DFT results

r2SCAN run on zinc blende ZnO with Al on 4.17% of the cation sites and compensating vacancies on 2.08% of the cation sites, stress-free, one quasi-random Zn45Al2O48 cell finished: lattice constant a = 4.542 Å
r²SCAN + harmonic transition-state theory run on a Si dangling bond (backed by three Si) near the interface of HfO2 on Si(001), 0.6 Å into the Si from interface 1, the upper (001) face of Si against HfO2, total charge 0, reaction: Si-H + NH3 → Si-NH2 + H2 (remark: one path at one site in one model; the bonds that change differ from those named; only H's modes are counted, with one too many at the saddle; no tunnelling; not checked against measurements) finished: ratio of forward rate constants for H and D, kf(H)/kf(D), at 125 °C = 1.7, ratio of forward rate constants for H and D, kf(H)/kf(D), at 400 °C = 1.3, kH/kD for the reverse reaction at 125 °C = 0.8, kH/kD for the reverse reaction at 400 °C = 1.0
LAK on r²SCAN geometries run on a-InGaZnO (In:Ga:Zn = 10:1:1), O atom (bonded to 2 In and 1 Ga; 3.65 Å from the defect) at interstitial H (charge +1; as a hydroxyl; nearest metals In at 2.7 Å, In at 2.7 Å, In at 2.7 Å, In at 3.2 Å and In at 3.2 Å) (remark: such values missed their lab check; a learned potential made the glass; the structure isn't a minimum in HSE06) finished: ¹⁷O quadrupolar coupling constant C_Q = 3.62 MHz
PBEsol on HSE06 geometries run on wurtzite aluminum nitride, C(N)–Ga(Al) center, charge 0, spin 1/2, about C1 symmetry, nucleus: Al with 3 N at 1.87 to 1.89 Å and 1 C at 2.04 Å, 2.04 Å from the atom with the most spin (remark: the isotropic part lacks core polarization) finished: isotropic hyperfine parameter a for ²⁷Al = 44.6 MHz, axial part b of the aluminum-27 hyperfine interaction (A∥ = A_iso + 2b) = 15.7 MHz
optB88-vdW//rev-vdW-DF2 run on the reaction cyclo[C(CH3)(SiH2)CHCHCHCH]* → cyclo[C(CH3)(SiH)CHCHCHCH]* + H* on Si-terminated ZrSi2(021) (axes c < a < b) (remark: not checked against measurements) finished: reaction energy for separately adsorbed reactants and products = -0.20 eV
PBEsol run on CaF2 (Fm-3m), N migration by the interstitial mechanism, path: the lowest for long-range travel, charge -1 (remark: a rival form or path lies close; the supercell may bias an open shell's anisotropy; not checked against measurements) finished: lowest principal value of the migration dipole tensor, P_saddle − ⟨P_ground⟩ with the ground state averaged over its orientations (positive when it dilates the lattice) = 1.2 eV, intermediate principal value of the saddle-point elastic dipole tensor relative to the orientation-averaged ground state (positive = expansive) = 3.7 eV, largest eigenvalue of ΔPij = Pij(saddle) − ⟨Pij(ground state)⟩ averaged over orientations (positive for lattice expansion) = 4.2 eV
PBEsol ΔSCF on r²SCAN+rVV10 geometries run on pristine NiAl (110) facet, C atom (bonded to H and 2 C; one of 3 alike) of intact adsorbed pyridine, 1.08 nm⁻² coverage (remark: not checked against measurements; a charge-transfer final state, so the main line may lie higher) finished: core-level C 1s binding-energy shift (relative to C bonded to H and 2 C in gaseous pyridine, a mean over 3 such atoms, after adding the adsorbate-free surface's work function) = -0.99 eV
r²SCAN+rVV10 run on chlorine-terminated m-HfO2(-111) with a Cl surface density of 9.2 nm⁻², ligand transfer Cl* + HCOOH → HCOO* + HCl, which hands HCOO to a top Hf atom (originally bonded to 4 O and 3 Cl), surface unit cell of 1.31 nm² (remark: a far lower form of the product probably exists; includes the strain of a crowded layer; the product has a lower form) finished: length of the newly formed O-Hf bond in the product = 2.21 Å
HSE06 run on Ga3AlP4 (P-43m), Au(Ga) defect, ordered alloy finished: minimum Au–P interatomic distance in charge state -2 = 2.41 Å, Au displacement from the ideal lattice site, charge state -2 = 0.01 Å
HSE06 run on zircon-type hafnium silicate, La(Hf)–La(Hf) center, charge -1, spin 1/2, about C2h symmetry, nucleus: La with 8 O at 2.27 to 2.50 Å, part of the defect, 2.33 Å from the atom with the most spin, mean of 2 alike finished: net spin within the atom's Voronoi cell = 0.012 electrons, s-projected spin magnetization within the atom's PAW sphere = 0.002 electrons, site-projected net spin of p character (PAW sphere) = 0.021 electrons, d-projected spin magnetization within the atom's PAW sphere = -0.011 electrons
HSE06 on r²SCAN geometries run on gallium antimonide (GaSb) (F-43m), Ga knock-on, PKA coordinated by 4 Sb, 144-atom supercell, 0 K, recoil about 3° off [110] and 38° from the direction to a bonded neighbor, impact parameter 0.2 Å with the Ga atom 4.3 Å ahead, single trajectory, PKA energy 8.29 eV (remark: not checked against measurements) finished: maximum potential energy along the trajectory relative to the perfect crystal = 7.66 eV
HSE06 run on H interstitial in the interfacial region of HfO2 on In-terminated (001) InAs, 1.8 Å into the InAs from interface 1, the upper cation-terminated (001) face of InAs against HfO2, bonded to 1 O at charge +1, bonded to 1 In at charge -1 (remark: one site in one model; one charge is only metastable; this method missed its lab check; includes rebonding) finished: configuration-coordinate difference ΔQ between the 0 and -1 charge states = 8.2 amu^½ Å